At the hybrid DFT (HSE06) level, SnBaTl2Te4 (I-42m) shows a calculated least direct gap of 1.00 eV and a calculated band gap with spin-orbit coupling of 0.70 eV.
According to hybrid DFT (HSE06), Ba16GeO17 (P2_1/m) has a calculated least direct gap of 1.45 eV and a calculated band gap with spin-orbit coupling of 1.45 eV.
At the DFT (r2SCAN) level, SiB4O8 (C2) shows a calculated least direct gap of 8.86 eV.
According to r²SCAN+U, Ni2GdO5 (Pbam) has a calculated least direct gap of 0.91 eV.
At the hybrid DFT (HSE06) level, TaVO5 (Pnma) shows a calculated least direct gap of 3.56 eV.
According to r²SCANh, Sn2Ag3Ge3P6 (I-43m) has a calculated least direct gap of 0.67 eV, a density of 5.48 g/cm³ and an energy above competing phases of -11 meV/atom.
At the DFT (LDA) level, PdMgF6 (Pn-3) shows a calculated least direct gap of 1.91 eV.
At the r²SCANh level, Ga2ZnSiAs4 (I-42m) shows a calculated least direct gap of 1.79 eV, a calculated band gap with spin-orbit coupling of 1.68 eV, a density of 5.03 g/cm³ and an energy above competing phases of 1 meV/atom.